- Sn$_{4}$O$_{7}$ (No. 84), gap: G0W0, wavelength: 589, thickness: 500: G₀W₀@r2SCAN calculated target G0W0 bandgap for the scissors-shifted spectrum 1.63 eV, calculated G₀W₀ gap 1.63 eV
- CoBiTeO$_{6}$ (No. 163): r2SCAN+U κ$_{L}$ along a at 300 K (BTE, r2SCAN+U) 9.11 W/m-K, b-axis κ$_{L}$ at 300 K from the phonon BTE with r2SCAN+U 9.11 W/m-K, lattice thermal conductivity along the c axis at 300 K (BTE, r2SCAN+U) 6.11 W/m-K, lattice thermal conductivity along the most conductive direction at 300 K (BTE, r2SCAN+U) 9.11 W/m-K, r2SCAN+U BTE phonon MFP at 50% thermal conductivity accumulation at 300 K 23.7 nm, average κ$_{L}$ at 300 K without isotope scattering (r2SCAN+U, phonon BTE) 8.16 W/m-K
- CuLiPo(100) surface (No. 216): r2SCAN γ$_{surf}$ 0.53 J/m2
- InPd$_{2}$Ca (No. 225): r2SCAN ratio of the second-largest to the largest principal plasma energy 1, planar-surface α$_{s}$ 29 %, T$_{vis}$ (daylight, 10 nm thick film) 51 %, localized surface plasmon resonance quality factor −ε$_{1}$/ε$_{2}$ at 633 nm 1.13, reflectivity R(λ = 633 nm) 67 %, polarization-dependent reflectance difference (633 nm) 0 points
- ZnCuRbSe$_{2}$ (No. 119), temperature: 300: Boltzmann equation in PET-MAD, on a structure that the potential relaxed and DFT didn't mode-averaged relative phonon linewidth ⟨Γ/ω⟩ (MLFF + BTE, 300 K) 14.90 %
- Cd$_{2}$YNaTe$_{2}$Se$_{2}$ (No. 164): r2SCAN+rVV10 net magnetic moment μ 0.00 μB/atom
- Al$_{2}$KGeAs(01$\bar{1}$2) surface (No. 164): r2SCAN+rVV10 ionisation energy 3.41 eV
- NiHgO$_{2}$ (No. 166), temperature: 300: r2SCAN+U relative weight of four-phonon processes in the scattering of heat-conducting phonons at 300 K (r2SCAN+U Boltzmann transport) 8.8 %, r2SCAN+U BTE phonon MFP at 50% thermal conductivity accumulation at 300 K 61.7 nm
- Cs$_{2}$Te$_{2}$ (No. 55): r2SCAN+rVV10 compression modulus 16 GPa
- TiCrN$_{2}$ (No. 63): r2SCAN formation energy -1.19 eV/atom
- Hg$_{2}$MgS$_{3}$ (No. 44): r2SCAN+rVV10 net magnetic moment μ 0.00 μB/atom
- CaFeLiMgO4 (P2_1/m): a symmetry test for piezoelectricity highest thin-film figure of merit for energy harvesting (e31,f²/ε) 0.0 GPa, hydrostatic piezoelectric coefficient d$_{h}$ 0.0 pC/N, maximum shear piezoelectric coefficient 0.0 pC/N, largest squared coupling factor of the thickness-shear mode 0.0 %
- Mg$_{3}$GeSb$_{4}$B$_{4}$F$_{34}$ (No. 146): r2SCAN+rVV10 shear modulus of elasticity 12 GPa, Young's modulus (Y) 33 GPa
- LiNaTe$_{6}$(10$\bar{1}$3) surface (No. 156): r2SCAN+rVV10 γ$_{surf}$ 0.34 J/m2
- Sn$_{2}$FeSbO$_{8}$ (No. 71), temperature: 300: Boltzmann equation in PET-OMat, on a structure that the potential relaxed and DFT didn't average lattice thermal conductivity at 300 K from the Boltzmann transport equation with a machine-learned potential 23.38 W/m-K, maximum directional lattice thermal conductivity κ$_{lat}$ at T = 300 K (BTE with MLIP force constants) 28.91 W/m-K, LTC in the most thermally resistive direction at 300 K from the phonon Boltzmann equation with MLIP force constants 20.03 W/m-K, ratio of κ$_{L}$ along the most conductive direction to that along the least conductive at 300 K (Boltzmann transport, ML interatomic potential) 1.44, isotopically pure mean κ$_{L}$ at 300 K (MLIP, BTE) 24.02 W/m-K, mode-averaged relative phonon linewidth ⟨Γ/ω⟩ (MLFF + BTE, 300 K) 1.00 %
- AuAg$_{2}$Na$_{3}$S$_{3}$ (No. 63): r2SCAN, of the electrons alone, at long wavelengths refractive index n 2.006, double refraction 0.706
- AlRb$_{5}$O$_{4}$ (No. 29): Boltzmann equation in r2SCAN off-diagonal share of κ$_{lat}$ at 300 K with the r2SCAN meta-GGA 48 %, anisotropy factor κ$_{lat}$(max)/κ$_{lat}$(min) at T = 300 K from the BTE with the r2SCAN meta-GGA 1.93, lattice thermal conductivity along the least conductive direction at 300 K (BTE, r2SCAN) 0.37 W/m-K, average frequency-normalised phonon broadening at 300 K at the r2SCAN level 6.3 %, Tr(κ$_{L}$)/3 at 300 K from DFT (r2SCAN) and the Boltzmann transport equation 0.54 W/m-K
- RhNiY$_{2}$ (No. 225): PBEsol volume per atom 19.0 Å^3/atom
- NbTiO$_{2}$ (No. 166): r2SCAN formation energy -2.49 eV/atom
- NaMg2B6C6 (P-31m): r2SCAN net magnetic moment μ 0.00 μB/atom
- Zn$_{5}$Ba$_{2}$O$_{7}$ (No. 31): r2SCAN highest piezoelectric coupling k² for thickness-longitudinal vibration 42.9 %, largest d$_{33}$ over all crystal orientations 79.2 pC/N, maximum longitudinal piezoelectric stress coefficient 2.76 C/m², maximum e$_{31}$,f 3.85 C/m², largest g$_{33}$ over all crystal orientations 224.2 mV m/N, highest thin-film figure of merit for energy harvesting (e31,f²/ε) 66.7 GPa
- CaBrF (R-3m): r2SCAN+rVV10 volume per atom 22.1 Å^3/atom
- CuHfSi$_{2}$ (No. 129): PBEsol formation energy -0.55 eV/atom
- strontium titanium trioxide (SrTiO$_{3}$) (No. 161), (02$\bar{2}$1) surface plane: r2SCAN γ$_{surf}$ 1.24 J/m2
- ZnHg$_{3}$S$_{4}$ (No. 121): r2SCAN net magnetic moment μ 0.00 μB/atom
- LiMgCrP$_{2}$O$_{8}$ (No. 8): r2SCAN+U volume per atom 10.1 Å^3/atom
- Y7In2CN4 (P-3m1), (10-12) surface: r2SCAN γ$_{surf}$ 1.05 J/m2
- AuLiSb(311) surface (No. 216): r2SCAN γ$_{surf}$ 0.73 J/m2
- Th$_{3}$O$_{4}$S (No. 166): r2SCAN+rVV10 shear modulus of elasticity 84 GPa, Young's modulus (Y) 214 GPa
- Ti$_{3}$Zr (No. 59), start: r²SCAN: G₀W₀@r2SCAN excited-electron lifetime at 2 eV from one-shot GW 2.6 fs, λ$_{IMFP}$ of electrons at an energy of 2 eV (G0W0) 0.6 nm, G0W0 hole lifetime at 2 eV 2.9 fs, inelastic mean free path (IMFP) of 2 eV holes from G₀W₀ 0.7 nm, λ$_{IMFP}$ of electrons at an energy of 5 eV (G0W0) 0.3 nm
- BSBr (P212121): r2SCAN+rVV10 net magnetic moment μ 0.00 μB/atom
- RuCo$_{2}$VTaTiCaSb$_{4}$ (No. 160): PBEsol D$_{calc}$ 7.97 g/cm3, decomposition energy (negative if stable) 42 meV per atom